Formula & Symmetry & Case & Theory & Remark & Result \\
\hline
alpha-Al₂O₃ & #167 & N_{O}-Vac_{O} pair, charge 0, spin 1/2, about C1 symmetry, nucleus: O with 4 Al at 1.85 to 1.98 Å, 1.85 Å from the atom with the most spin & HSE06 & - & isotropic ¹⁷O hyperfine coupling a -15.3 MHz; axial ¹⁷O hyperfine coupling b (A∥ = a + 2b) -3.15 MHz; quadrupole coupling eQVzz/h of ¹⁷O 2.29 MHz; field-gradient asymmetry η 0.58; net spin on the atom (in its Voronoi cell) 0.023 electrons; net s spin on the atom (in its PAW sphere) 0.002 electrons \\
the reaction Mo(OH)Cl3* → MoOCl3* + H* on Mo(110) & - & - & rev-vdW-DF2 & this method puts whole depositions too far uphill & reaction energy (each species adsorbed separately) -0.83 eV \\
the gas-phase dissociation SiH2FI⁺ → SiH2I⁺ + F & - & - & ωB97M-V//ωB97X-D3(BJ) & not checked against measurements & dissociation energy at 0 K 4.31 eV \\
an O vacancy in amorphous InGaZnO4 & - & 168-atom sample no. 8 & HSE06 + transition-state theory with r2SCAN prefactors & a learned potential made the glass; not checked against measurements; corrected for the glass's own relaxation; a lower path may be missing & log10 of the defect's diffusivity in cm²/s (at 100 °C, Fermi level at the conduction band minimum, with trapping at charge 0) -20.2; log10 of the defect's diffusivity in cm²/s (at 200 °C, Fermi level at the conduction band minimum, with trapping at charge 0) -16.2; log10 of the defect's diffusivity in cm²/s (at 300 °C, Fermi level at the conduction band minimum, with trapping at charge 0) -13.6; log10 of the defect's diffusivity in cm²/s (at 400 °C, Fermi level at the conduction band minimum, with trapping at charge 0) -11.8 \\
WSi₂ & #139 & isolated 0.78 nm thick (001) slab, 6 atomic layers, both faces Si-terminated and cut 1.29 Å above the next W layer & PBEsol on rescaled r2SCAN geometries & not checked against measurements & excess energy over the bulk crystal (0 K) 0.589 eV/atom; excess energy per nominal surface area (0 K) 2.75 J/m² \\
Ti on Se's site in free-standing monolayer 1T-PtSe2 & - & - & HSE06 & the same atoms are lower as another defect; such sites, shapes and spins missed their lab check & net spin moment (charge +1) 1 μB; distance from the Ti atom to its nearest neighbour, Pt (charge +1) 2.38 Å; Bader charge of the Ti atom (charge +1) 1.60 e; net spin moment (charge 0) 0.0 μB; distance from the Ti atom to its nearest neighbour, Pt (charge 0) 2.40 Å; Bader charge of the Ti atom (charge 0) 1.57 e \\
wurtzite AlN with Zn on 16.7% of the cation sites and Hf on 16.7% of the cation sites & - & (0001) film at -1% biaxial strain, one quasi-random Al32Zn8Hf8N48 cell & r2SCAN+rVV10 & - & mean Bader charge of Al 2.50 e; mean Bader charge of Zn 1.09 e; mean Bader charge of Hf 2.32 e; mean Bader charge of N -2.23 e \\
gaseous BH3 & - & 10 Pa in 100 Pa of N2 & ωB97M-V//PBE0-D3(BJ) & not checked against measurements & log10 of the equilibrium fraction of formula units that are monomers (100 °C) -6.1; log10 of the equilibrium fraction of formula units that are monomers (200 °C) -3.6; log10 of the equilibrium fraction of formula units that are monomers (300 °C) -2.0; log10 of the equilibrium fraction of formula units that are monomers (400 °C) -0.9 \\